First-principles data

Task: estimate the r2SCAN+rVV10 result for neutral antimony on the nickel site in indium nickel antimonide InNiSb (space group F-43m) (calculated in a cell of 24 atoms) (remark: doubtful).
Answer: DOS within ~0.4 eV of E_F 0.416 states/eV per atom

Task: estimate the GGA-PBEsol result for a chromium dopant on a tungsten site in tantalum tungsten molybdenum nitride TaWMo3N5 (space group P3m1) (1-in-4 replacement).
Answer: DOS within ~0.4 eV of E_F 0.491 states/eV per atom, spin polarization P close to the Fermi level 3.04 % and maximum site-projected spin moment 1.226 μB

Q: What does r2SCAN+rVV10 give for HfCo6Ge4Si2 (space group P312) (remark: doubtful: the cells may differ in a second way, such as a distortion that only some of them made, so their differences needn't come from the stated change)?
A: The DOS within ~0.4 eV of E_F is 0.527 states/eV per atom.

Q: What does r²SCAN give for neutral tellurium on the bismuth site in indium bismuth telluride In4BiTe3 (space group I4/mmm) (calculated in a cell of 32 atoms)?
A: The DOS within ~0.4 eV of E_F is 0.368 states/eV per atom.

Task: estimate the r²SCAN result for the Ag-In compound Ag13In3 (space group Amm2) (remark: doubtful).
Answer: DOS within ~0.4 eV of E_F 0.251 states/eV per atom

Q: What does vdW-DF3-opt2 give for Ta2W2SSe7 (space group P3m1)?
A: The DOS within ~0.4 eV of E_F is 0.369 states/eV per atom.

Q: What does r²SCAN give for the hafnium palladium arsenide Hf6PdAs2 (space group P31m)?
A: The DOS within ~0.4 eV of E_F is 0.555 states/eV per atom.

Task: estimate the MVS result for a neutral nickel vacancy defect (site 1 of 4) in nickel germanide Ni7Ge4 (space group P-6m2) (calculated in a cell of 33 atoms).
Answer: DOS within ~0.4 eV of E_F 0.534 states/eV per atom

Task: estimate the HSE12s result for a sulfur dopant on a selenium site in scandium selenide Sc2Se (space group P63/mmc) (1-in-8 replacement).
Answer: DOS within ~0.4 eV of E_F 1.043 states/eV per atom

Q: What does r²SCAN give for a scandium dopant on a silver site in silver indium selenide AgInSe2 (space group R-3m) (1-in-7 replacement)?
A: The DOS within ~0.4 eV of E_F is 0.154 states/eV per atom.

Task: estimate the GGA-PBEsol result for ordered V2Al2.5Ga0.5 (space group P-1).
Answer: DOS within ~0.4 eV of E_F 0.512 states/eV per atom and mixing energy relative to V2Al3 and V2Ga3 in the C2/m structure -0.947 meV/atom

Task: estimate the GGA-PBEsol result for neutral ruthenium on the indium site in Nb-Ru-In compound Nb2Ru3In (space group P4/mmm) (calculated in a cell of 24 atoms).
Answer: DOS within ~0.4 eV of E_F 0.912 states/eV per atom

Q: What does r2SCAN+SOC give for a tin dopant on a silicon site in magnesium lanthanum rhodium silicide MgLaRhSi2 (space group I-4m2) (1-in-10 replacement)?
A: The DOS within ~0.4 eV of E_F is 0.471 states/eV per atom.

Q: What does optB88-vdW give for an yttrium dopant on a strontium site (17-fold site) in Sr-Mg-In compound Sr3Mg3In8 (space group Immm) (11.1% Y doping)?
A: The DOS within ~0.4 eV of E_F is 0.387 states/eV per atom.

Task: estimate the r²SCAN result for a titanium dopant on a zirconium site in hafnium zirconium oxide Hf3ZrO (space group R-3m) (1-in-7 replacement).
Answer: DOS within ~0.4 eV of E_F 0.685 states/eV per atom

Task: estimate the HSE12s result for the gold indium telluride AuInTe4 (space group P-1) (remark: doubtful).
Answer: DOS within ~0.4 eV of E_F 0.193 states/eV per atom

Q: What does r2SCAN+SOC give for RuRhCrFeP4 (space group Pm)?
A: The DOS within ~0.4 eV of E_F is 0.468 states/eV per atom, the maximum site-projected spin moment is 0.880 μB and the maximum on-site orbital magnetic moment (absolute value) is 0.017 μB.

Q: What does GGA-PBEsol give for the strontium vanadium oxide SrV3O8 (space group C2/m)?
A: The DOS within ~0.4 eV of E_F is 0.312 states/eV per atom, the spin polarization P close to the Fermi level is 80.61 %, the VRH shear modulus G is 34.10 GPa, the E_Hill is 86.61 GPa, the maximum site-projected spin moment is 0.699 μB and the Hill-averaged Poisson ratio is 0.270.

Q: What does r²SCAN give for an indium dopant on a titanium site in silver manganese titanium sulfide AgMnTiS4 (space group Imma) (1-in-4 replacement)?
A: The DOS within ~0.4 eV of E_F is 0.310 states/eV per atom, the total spin magnetic moment of the cell is 0.021 μB and the maximum site-projected spin moment is 3.454 μB.

Task: estimate the vdW-DF3-opt1 result for Pt2Te (space group P63/mmc).
Answer: DOS within ~0.4 eV of E_F 0.474 states/eV per atom

Q: What does r²SCAN give for neutral antimony on the palladium site (6-fold site) in barium palladium antimonide BaPd6Sb4 (space group P-6m2) (calculated in a cell of 33 atoms)?
A: The DOS within ~0.4 eV of E_F is 0.393 states/eV per atom.

Task: estimate the r²SCAN result for the barium indium selenide Ba2InSe4 (space group P21/m).
Answer: DOS within ~0.4 eV of E_F 0.080 states/eV per atom

Q: What does HSE give for a tantalum dopant on a plutonium site in plutonium osmium boride PuOsB2 (space group Pnma) (1-in-8 replacement)?
A: The DOS within ~0.4 eV of E_F is 0.233 states/eV per atom, the spin polarization P close to the Fermi level is 10.63 %, the total spin magnetic moment of the cell is 30.67 μB and the maximum site-projected spin moment is 4.342 μB.

Task: estimate the GGA-PBEsol result for a neutral interstitial nitrogen atom in Mg-In compound Mg8In (space group I4/mmm) (calculated in a cell of 27 atoms).
Answer: DOS within ~0.4 eV of E_F 0.412 states/eV per atom